* 4H-AlN (P63mc), interstitial Al, in the growth that favours it most: r²SCAN with HSE06 band edges (remark: further charges may be stable) midgap formation energy 4.70 eV
* Ba2CoGe2O7 (P-421m), (110) surface, ending in Ba over 2 O, from the bulk band edges: r²SCAN+U E_vac − E_VBM 3.90 eV
* PtSnO4 (I41md), (211) surface, ending in O over Pt, O, O and Sn, from the bulk band edges: r2SCAN electron affinity (EA) 5.55 eV
* Hf4ZrC4 (I4/m), (110) surface, ending in half a plane of Zr over HfC: r2SCAN tensile surface stress τ averaged over in-plane directions 1.3 N/m
* (001)-oriented silver tetrafluoroaurate surface (No. 140), terminated by a half-occupied layer of Au, with 2 F beneath, from the bulk band edges: r2SCAN electron affinity (EA) 6.17 eV
* In4As3Se (No. 121), single copper impurity atom: r²SCAN+rVV10 (remark: it replaces In) heat of solution ΔH_sol at the solubility limit -1.28 eV, misfit volume ΔV -37.7 Å³ per solute atom
* BaNb7O9 (P4/mmm), dilute In solute: r2SCAN (remark: it replaces Ba; with a chemical potential of -3.09 eV for the replaced atom) ΔH_sol (elemental solute reference) 1.59 eV
* Zn3GaAlSe6 (No. 146), lithium dopant on a zinc site (Li_Zn), growth conditions giving the lowest defect formation energy: r²SCAN with HSE06 band edges (remark: further charges may be stable) formation energy E_f of the defect with charge +1 for a Fermi level at the top of the valence band 1.54 eV, formation energy E_f of the defect with charge 0 for a Fermi level at the top of the valence band 0.70 eV, formation energy E_f of the defect with charge -1 for a Fermi level at the top of the valence band 1.54 eV